We ran r2SCAN+rVV10 with independent particles and HSE06's gap on MgInBr₃ (Cmcm) and found that its high-frequency dielectric constant ε_∞ in the independent-particle approximation is 4.47, its Abbe's number is 15.9, its polarization anisotropy of the absorption onset is 0.32 eV and its α at λ = 589 nm is 0.00 per μm. We ran r2SCAN+rVV10 with independent particles and HSE06's gap on Na2Te2 (Pbam) and found that its high-frequency dielectric constant ε_∞ in the independent-particle approximation is 10.50, its polarization anisotropy of the absorption onset is 0.16 eV, its theoretical maximum solar cell efficiency for a film 30 nm thick is 6.4 % and its α at λ = 589 nm is 84.98 per μm. We ran an independent-particle absorption spectrum (r2SCAN+D4, shifted to HSE06's gap) on W₂O₅Cl₂ (Cmm2) and found that its high-frequency dielectric constant ε_∞ in the independent-particle approximation is 5.03, its IPA birefringence Δn(0) in the static limit is 0.365, its n(0) (IPA) is 2.24 and its computed energy of the absorption threshold above the fundamental gap is 0.06 eV. When Ba₃Hf₂SbO₉ (P3m1) is calculated with r2SCAN with independent particles and HSE06's gap, the high-frequency dielectric constant ε_∞ in the independent-particle approximation is 4.38, the Abbe's number is 19.4, the polarization anisotropy of the absorption onset is 0.06 eV and the α at λ = 589 nm is 0.00 per μm. We ran r2SCAN with independent particles and HSE06's gap on B3P4N3Se2 (P3) and found that its high-frequency dielectric constant ε_∞ in the independent-particle approximation is 4.03, its Abbe's number is 17.2, its polarization anisotropy of the absorption onset is 0.09 eV, its theoretical maximum solar cell efficiency for a film 500 nm thick is 1.6 % and its α at λ = 589 nm is 0.00 per μm. We ran r2SCAN+rVV10 with independent particles and HSE06's gap on Sr2AgPI2 (P63/mmc) and found that its high-frequency dielectric constant ε_∞ in the independent-particle approximation is 5.83, its polarization anisotropy of the absorption onset is 1.52 eV, its theoretical maximum solar cell efficiency for a film 500 nm thick is 28.6 % and its α at λ = 589 nm is 6.27 per μm. When SrP (P6̄2m) is calculated with r2SCAN+rVV10 with independent particles and r2SCAN+rVV10's gap, the high-frequency dielectric constant ε_∞ in the independent-particle approximation is 7.41 and the polarization anisotropy of the absorption onset is 0.19 eV. We ran r2SCAN+rVV10 with independent particles and HSE06's gap on GaSbO4 (P21/c) and found that its high-frequency dielectric constant ε_∞ in the independent-particle approximation is 3.75, its Abbe's number is 36.9, its polarization anisotropy of the absorption onset is 0.88 eV, its theoretical maximum solar cell efficiency for a film 500 nm thick is 0.3 % and its α at λ = 589 nm is 0.00 per μm. We ran r2SCAN+rVV10 with independent particles and HSE06's gap on KAuS (Cmcm) and found that its high-frequency dielectric constant ε_∞ in the independent-particle approximation is 4.88, its Abbe's number is 13.5, its polarization anisotropy of the absorption onset is 0.42 eV, its theoretical maximum solar cell efficiency for a film 500 nm thick is 1.7 % and its α at λ = 589 nm is 0.00 per μm. When Zn₃BeTe₄ (P4̄3m) is calculated with r2SCAN+rVV10 with independent particles and r2SCAN+rVV10's gap, the high-frequency dielectric constant ε_∞ in the independent-particle approximation is 7.86 and the polarization anisotropy of the absorption onset is 0.00 eV. When RbLaO₂ (R3̄m) is calculated with r2SCAN with independent particles and G0W0's gap, the high-frequency dielectric constant ε_∞ in the independent-particle approximation is 3.29. We ran r2SCAN+rVV10 with independent particles and r2SCAN+rVV10's gap on AgBaLuSe₃ (Cmcm) and found that its high-frequency dielectric constant ε_∞ in the independent-particle approximation is 7.12 and its polarization anisotropy of the absorption onset is 0.77 eV. We ran r2SCAN+rVV10 with independent particles and HSE06's gap on BaSr₄O₅ (I4/mmm) and found that its high-frequency dielectric constant ε_∞ in the independent-particle approximation is 3.43, its Abbe's number is 34.7, its polarization anisotropy of the absorption onset is 0.50 eV and its α at λ = 589 nm is 0.00 per μm. We ran r2SCAN+rVV10 with independent particles and HSE06's gap on rutile titanium dioxide (gap: HSE06, wavelength: 589, thickness: 500) and found that its high-frequency dielectric constant ε_∞ in the independent-particle approximation is 6.00. Experiment gives TiO2 (P42/mnm) an electronic permittivity of 7 (rutile). We ran r2SCAN with independent particles and G0W0's gap on InTiO3 (P-31m) and found that its high-frequency dielectric constant ε_∞ in the independent-particle approximation is 4.20. When defect chalcopyrite HgAl₂Se₄ (I4̄) is calculated with r2SCAN+rVV10 with independent particles and HSE06's gap, the high-frequency dielectric constant ε_∞ in the independent-particle approximation is 6.37, the polarization anisotropy of the absorption onset is 0.15 eV, the theoretical maximum solar cell efficiency for a film 500 nm thick is 12.2 % and the α at λ = 589 nm is 0.00 per μm. We ran r2SCAN+D4 with independent particles and HSE06's gap on lithium monophosphide (LiP) (P3₂21) (gap: HSE06, wavelength: 589, thickness: 500) and found that its high-frequency dielectric constant ε_∞ in the independent-particle approximation is 11.84. We ran r2SCAN with independent particles and HSE06's gap on SrTiN₂ (I4̄2d) and found that its high-frequency dielectric constant ε_∞ in the independent-particle approximation is 6.00, its Abbe's number is 13.1, its polarization anisotropy of the absorption onset is 0.03 eV, its theoretical maximum solar cell efficiency for a film 500 nm thick is 0.6 % and its α at λ = 589 nm is 0.00 per μm. When ilmenite-type ZnGeO3 (R-3) (gap: HSE06, wavelength: 589, thickness: 500) is calculated with r2SCAN with independent particles and HSE06's gap, the high-frequency dielectric constant ε_∞ in the independent-particle approximation is 3.67. We ran r2SCAN with independent particles and r2SCAN's gap on BaMgSbH (P4/nmm) and found that its high-frequency dielectric constant ε_∞ in the independent-particle approximation is 8.10 and its polarization anisotropy of the absorption onset is 0.51 eV. We ran an independent-particle absorption spectrum (r2SCAN+rVV10, shifted to HSE06's gap) on Na₂ZnTe₂ (Ibam) and found that its high-frequency dielectric constant ε_∞ in the independent-particle approximation is 5.71, its polarization anisotropy of the absorption onset is 0.08 eV and its computed energy of the absorption threshold above the fundamental gap is 0.61 eV. We ran r2SCAN+rVV10 with independent particles and HSE06's gap on Si₂P₄O₃F₂ (C2) and found that its high-frequency dielectric constant ε_∞ in the independent-particle approximation is 4.98, its polarization anisotropy of the absorption onset is 1.77 eV, its theoretical maximum solar cell efficiency for a film 500 nm thick is 29.3 % and its α at λ = 589 nm is 7.94 per μm. When SrCa2Mg6N6 (P-3m1) is calculated with r2SCAN with independent particles and HSE06's gap, the high-frequency dielectric constant ε_∞ in the independent-particle approximation is 4.92, the Abbe's number is 13.3, the polarization anisotropy of the absorption onset is 0.07 eV, the theoretical maximum solar cell efficiency for a film 500 nm thick is 3.1 % and the α at λ = 589 nm is 0.00 per μm. When KCuThSe₃ (Cmcm) (gap: HSE06, wavelength: 589, thickness: 500) is calculated with r2SCAN with independent particles and HSE06's gap, the high-frequency dielectric constant ε_∞ in the independent-particle approximation is 5.82. When Si₆ICl₂ (C2/m) is calculated with r2SCAN+rVV10 with independent particles and HSE06's gap, the high-frequency dielectric constant ε_∞ in the independent-particle approximation is 6.94, the polarization anisotropy of the absorption onset is 0.42 eV, the theoretical maximum solar cell efficiency for a film 500 nm thick is 8.8 % and the α at λ = 589 nm is 0.00 per μm. When RaSrSi (Pnma) (gap: own, wavelength: 589, thickness: 500) is calculated with r2SCAN with independent particles and LAK's gap, the high-frequency dielectric constant ε_∞ in the independent-particle approximation is 15.11. When LiMg₂TcN₄ (Pna2₁) is calculated with r2SCAN with independent particles and HSE06's gap, the high-frequency dielectric constant ε_∞ in the independent-particle approximation is 5.80, the Abbe's number is 10.2, the polarization anisotropy of the absorption onset is 0.00 eV, the theoretical maximum solar cell efficiency for a film 500 nm thick is 2.5 % and the α at λ = 589 nm is 0.00 per μm. When Rb₂K₂BeP₂ (R3̄m) is calculated with an independent-particle absorption spectrum (r2SCAN+rVV10, shifted to HSE06's gap), the high-frequency dielectric constant ε_∞ in the independent-particle approximation is 4.52, the polarization anisotropy of the absorption onset is 0.00 eV and the computed energy of the absorption threshold above the fundamental gap is 0.78 eV. When Na3SBr (Pm-3m) (gap: HSE06, wavelength: 589, thickness: 500) is calculated with r2SCAN with independent particles and HSE06's gap, the high-frequency dielectric constant ε_∞ in the independent-particle approximation is 2.88. When Rb2ZrS3 (Cmcm) (gap: HSE06, wavelength: 589, thickness: 500) is calculated with r2SCAN+rVV10 with independent particles and HSE06's gap, the high-frequency dielectric constant ε_∞ in the independent-particle approximation is 4.39. When potassium tetrachloropalladate(II) (K₂PdCl₄) (P4/mmm) is calculated with r2SCAN+rVV10 with independent particles and HSE06's gap, the high-frequency dielectric constant ε_∞ in the independent-particle approximation is 3.00, the Abbe's number is 25.6, the polarization anisotropy of the absorption onset is 1.64 eV, the theoretical maximum solar cell efficiency for a film 500 nm thick is 0.2 % and the α at λ = 589 nm is 0.00 per μm. When NaReO₂F₄ (P4̄2₁m) is calculated with r2SCAN+rVV10 with independent particles and HSE06's gap, the high-frequency dielectric constant ε_∞ in the independent-particle approximation is 2.94, the Abbe's number is 30.9, the polarization anisotropy of the absorption onset is 0.00 eV and the α at λ = 589 nm is 0.00 per μm.